Simulation summary

## trigonal SrCoPdO6 in P-31c
PBEsol results
magnetic moment: 0.33 μB/atom

## VSn3Se8 in P-3m1, -1.5% biaxial strain in the (0001) plane
HSE06+D3(BJ) results
magnetic moment: 0.08 μB/atom

## K2BaIrO4 in I-4m2, -1% biaxial strain in the (001) plane
M06-SX results
magnetic moment: 0.00 μB/atom

## VPtSe2Te2 in P-3m1, on the lattice of TaPtSe2Te2
HLE17 results
magnetic moment: 0.24 μB/atom

## orthorhombic Ca4NiCo3 in Pmm2
PBEsol results
magnetic moment: 0.32 μB/atom

## TmZnAl in P63/mmc
PBEsol results
magnetic moment: 0.45 μB/atom

## Mn5Ta in P-62m
r2SCAN results
magnetic moment: 2.92 μB/atom

## rhombohedral Ag2MnSeO6 in R3
PBEsol results
magnetic moment: 0.30 μB/atom

## orthorhombic LaMn2SiN in Cmcm, -1.5% uniaxial deformation along [100]
r2SCAN results
magnetic moment: 0.00 μB/atom

## hexagonal Mo3VS8 in P-6m2, (0001) biaxial strain, ε = -0.75%
vdW-DF2 results
magnetic moment: 0.08 μB/atom

## Mn2FePtPd2 in P4mm
WC results
remark: not the ground state
magnetic moment: 2.02 μB/atom

## Nb2Co7 in C2/m, at 15 GPa
PBEsol results
remark: doubtful
magnetic moment: 0.42 μB/atom